PBEsol run on OH-terminated α-cristobalite SiO2(101) with 4.9 single Si-OH groups per nm², band of the Zr-O stretch of O bonded to Hf and Zr (mixed with the Hf-O stretch of O bonded to Hf and Zr; one mode per cell) at the reacting site after the step Hf-O-H* + ZrCl4 → Hf-O-ZrCl3* + HCl (earlier: HfCl4 binds at O-H and loses Cl as HCl, then H2O replaces the grafted group's Cl with OH, releasing HCl (three times)), supercell cross-section 1.6 nm² (remark: not checked against measurements; the product may have lower forms; less sure, as it couples to atoms that were held; rough, from few k-points) finished: infrared intensity (per cell, summed over both in-plane directions) = 47 km/mol